Simulation summary

Formula	Symmetry	Theory	Result
Ga4Mn12MgNa3K3As12Te4	P-3m1	r²SCAN	cell volume per atom 24.6 A^3/atom
TaZrSiBO8(100) surface	I-4m2	r²SCAN	IP 7.36 eV
LiVFeGe	F-43m	r²SCAN	enthalpy of formation -0.20 eV atom⁻¹
TlRbS2	R-3m	r2SCAN+rVV10	cell volume per atom 26.4 A^3/atom